Computed values

purple plague (space group Fm-3m), scandium substitutional on gold / r2SCAN / Bader charge of Sc: 1.52 e / magnetic moment of Sc: 0 μB / relaxation volume: 0.9 Å³ / shortest Sc-Al distance: 2.82 Å / shortest Sc-Au distance: 2.92 Å
Ni(acac)2 adsorbed on Ni/Si-terminated NiSi(111) precovered with 2.6 H per nm², 1.54 nm² cell, acac: acetylacetonate / optB88-vdW//rev-vdW-DF2 (remark: the same calculation in rev-vdW-DF2 missed its lab check on clean surfaces; it binds differently on the clean surface) / change in adsorption energy from the clean surface (positive if weaker): 0.06 eV
Mn_2 supported on the 0.25 ML (2×2) phase of hcp-bound O on Ru(0001), most stable cluster geometry obtained, surface reaction not included / RPBE (remark: the same calculation in r2SCAN+rVV10 missed its lab check; rests on an intact structure that is metastable against reacting with the surface) / binding energy per atom against isolated adatoms (positive if bound): 0.19 eV / energy to detach one atom as an isolated adatom: 0.38 eV / binding energy per atom against free atoms (positive if bound): 2.72 eV
aqueous conversion of [Ti(H2PO4)2(OH)3(H2O)]⁻ (octahedral, singlet, ligand bound by 2 phosphoryl O, protonated at phosphoryl O ×4) to [Ti(HPO4)(H2PO4)(OH)2(H2O)]⁻ (octahedral, singlet, ligand bound by 3 phosphoryl O, protonated at phosphoryl O ×3), balanced by liquid water; ligand, in any protonation state: phosphate / ωB97M-V/SMD//B3LYP-D4 with 12 explicit outer waters and a learned potential's vibrations (remark: not checked against measurements; unsure by about 10 kJ/mol) / standard Gibbs energy change at 25 °C: 2.0 kJ/mol